First-principles data

When Hf3TeSe2H3I3 [No. 8] is calculated with HSEsol (remark: doubtful: it includes the strain energy of another functional's geometry), the energy of mixing from HfTeHI and HfSeHI in the R3m structure is 1.253 meV/atom.